{"compound": "CsGdZnTe3", "space_group": "Cmcm", "system": "neutral Gd vacancy, 36-atom host supercell", "method": "HSE", "remark": "doubtful: the k-mesh, or the interpolation on it, may be too coarse", "calculated widest gap in the density of states around E_F [eV]": 1.721, "experiment": "undoped CsGdZnTe3 (orthorhombic, Cmcm): band gap 2.12 eV (approximate)"}
{"compound": "Ru3Ir (10-10) surface", "space_group": "P6_3/mmc", "system": "film thickness 9.3 Å", "method": "DFT-LDA", "WF [eV]": 5.4}